First-principles data

* TaAlCo₄ in F-43m: PBEsol volume 11.8 Å³/atom
* Be2Pr2GeO7 in P-421m: MS0 (remark: not the ground state) theoretical band gap 1.11 eV
* Ti3Al7 in C2/m, (110) surface, 11.2 Å film: SCAN+rVV10 work function 4.09 eV
* ordered Sn₀.₄Ge₀.₆Se₀.₂Te₀.₈ in Imm2: PBEsol formation energy -0.17 eV/atom